{"formula": "HfAuIn", "sg": "Cmcm", "case": "(001) surface, 8.4 Å film", "xc": "rev-vdW-DF2", "density of states within about 0.2 eV of the Fermi level [states/eV per atom]": 0.571}
{"formula": "Ni6SiS2", "sg": "I4mm", "case": "(100) surface, 3.5 Å film", "xc": "r2SCAN meta-GGA", "density of states within about 0.2 eV of the Fermi level [states/eV per atom]": 1.042}